## amorphous 96.4SiO2·3.6La2O3
r2SCAN meta-GGA results
remark: a learned potential made the glass
static dielectric constant: 5.32

## melt-quenched amorphous Al₀.₆Si₀.₄OxNy (N/(N+O) = 0.5)
r2SCAN meta-GGA results
remark: a learned potential made the glass
static dielectric constant: 8.42

## melt-quenched amorphous Hf₀.₆₆Ti₀.₂₉Zr₀.₀₅O₂
r2SCAN meta-GGA results
remark: a learned potential made the glass
static dielectric constant: 21.4

## melt-quenched amorphous Si₀.₅₂La₀.₄Ge₀.₀₈O₁.₈
r2SCAN meta-GGA results
remark: a learned potential made the glass
static dielectric constant: 11.4

## melt-quenched amorphous Ge₃₂S₃₈Se₁₂Te₁₈
r2SCAN meta-GGA results
remark: a learned potential made the glass
static dielectric constant: 9.50

## amorphous Si54B46 oxynitride with 11% N
r2SCAN meta-GGA results
remark: a learned potential made the glass
static dielectric constant: 3.82

## amorphous B50Y32Al18 oxide
r2SCAN meta-GGA results
remark: a learned potential made the glass
static dielectric constant: 9.34

## melt-quenched amorphous Si₀.₇Al₀.₃OxNy (N/(N+O) = 0.45)
r2SCAN meta-GGA results
remark: a learned potential made the glass
static dielectric constant: 7.21

## amorphous Si45Y29Al17B9 oxynitride with 25% N
r2SCAN meta-GGA results
remark: a learned potential made the glass
static dielectric constant: 9.62

## melt-quenched amorphous Ge₉S₅₀Se₄₁
r2SCAN meta-GGA results
remark: a learned potential made the glass
static dielectric constant: 6.01

## amorphous Ta60Nb40 oxide
r2SCAN meta-GGA results
remark: a learned potential made the glass
static dielectric constant: 20.2

## amorphous Ti81Pb19 oxide
r2SCAN meta-GGA results
remark: a learned potential made the glass
static dielectric constant: 28.3

## melt-quenched amorphous Si₀.₆₃Mg₀.₃₇OxNy (N/(N+O) = 0.31)
r2SCAN meta-GGA results
remark: a learned potential made the glass
static dielectric constant: 7.31

## amorphous H48C26Si16O10 at 2.083 g/cm³
r2SCAN meta-GGA results
remark: a learned potential made the glass
static dielectric constant: 4.89

## melt-quenched amorphous H-Si-N (30 at.% Si and 20 at.% N, balance H, 1.970 g/cc)
r2SCAN meta-GGA results
remark: a learned potential made the glass
static dielectric constant: 5.81

## melt-quenched amorphous Ge₂₃S₂₅Se₂₄Si₂₈
r2SCAN meta-GGA results
remark: a learned potential made the glass
static dielectric constant: 9.38

## amorphous B38Si32Al30 oxynitride with 25% N
r2SCAN meta-GGA results
remark: a learned potential made the glass
static dielectric constant: 5.82

## melt-quenched amorphous B₀.₇Si₀.₃O₁.₆₅
r2SCAN meta-GGA results
remark: a learned potential made the glass
static dielectric constant: 3.44

## melt-quenched amorphous Ta₀.₅₈Nb₀.₃₃Zr₀.₀₉O₂.₄₅₅
r2SCAN meta-GGA results
remark: a learned potential made the glass
static dielectric constant: 21.4

## amorphous Si50Al33Y17 oxide
r2SCAN meta-GGA results
remark: a learned potential made the glass
static dielectric constant: 7.17

## melt-quenched amorphous Si₀.₄B₀.₃₆Al₀.₂₄OxNy (N/(N+O) = 0.5)
r2SCAN meta-GGA results
remark: a learned potential made the glass
static dielectric constant: 6.18

## melt-quenched amorphous Ge₃₂S₅Se₁₃Te₅₀
r2SCAN meta-GGA results
remark: a learned potential made the glass
static dielectric constant: 22.3

## melt-quenched amorphous Si₀.₅Al₀.₂₅Y₀.₂₅OxNy (N/(N+O) = 0.15)
r2SCAN meta-GGA results
remark: a learned potential made the glass
static dielectric constant: 8.75

## amorphous Si50K30P15Na5 oxide
r2SCAN meta-GGA results
remark: a learned potential made the glass
static dielectric constant: 5.25

## melt-quenched amorphous Si₀.₆₄B₀.₃₆OxNy (N/(N+O) = 0.26)
r2SCAN meta-GGA results
remark: a learned potential made the glass
static dielectric constant: 4.31

## amorphous La50Pb37Hf13 oxide
r2SCAN meta-GGA results
remark: a learned potential made the glass
static dielectric constant: 22.8

## melt-quenched amorphous Zn₀.₆₈Ga₀.₂In₀.₁₂O₁.₁₆
r2SCAN meta-GGA results
remark: a learned potential made the glass
static dielectric constant: 12.7

## amorphous Si78B22 oxynitride with 50% N
r2SCAN meta-GGA results
remark: a learned potential made the glass
static dielectric constant: 5.79

## melt-quenched amorphous Al₀.₄₅Y₀.₃Si₀.₂₅O₁.₆₂₅
r2SCAN meta-GGA results
remark: a learned potential made the glass
static dielectric constant: 9.48

## melt-quenched amorphous Zn₀.₅Ge₀.₃Si₀.₂O₁.₅
r2SCAN meta-GGA results
remark: a learned potential made the glass
static dielectric constant: 8.64

## melt-quenched amorphous Ga₀.₅₉Zn₀.₂₈In₀.₁₃O₁.₃₆
r2SCAN meta-GGA results
remark: a learned potential made the glass
static dielectric constant: 12.0

## melt-quenched amorphous Si₀.₇₉Al₀.₁₃Y₀.₀₈OxNy (N/(N+O) = 0.5)
r2SCAN meta-GGA results
remark: a learned potential made the glass
static dielectric constant: 7.92